Simulation summary

Task: estimate the r²SCAN+rVV10 result for Fr2Rh3S4 (space group Fmmm).
Answer: total magnetic moment per atom 0.33 μ_B/atom

Task: estimate the DFT-r2SCAN result for RuRh5Pd2 (space group I4/mmm).
Answer: reflectance dip wavelength 410 nm and dip reflectance 75 %

Task: estimate the DFT-HSE06 result for K2MgH2F2 (space group I4/mmm).
Answer: calculated band gap 4.64 eV

Q: What does DFT-r2SCAN give for YRh2Al3 (space group P6/mmm)?
A: The ε2 at 0.5 eV excluding the intraband (Drude) term is 76, the ε2 at 0.75 eV excluding the intraband (Drude) term is 45, the ε2 at 1 eV excluding the intraband (Drude) term is 32, the ε2 at 1.25 eV excluding the intraband (Drude) term is 19, the ε2 at 1.5 eV excluding the intraband (Drude) term is 10 and the ε2 at 2 eV excluding the intraband (Drude) term is 7.4.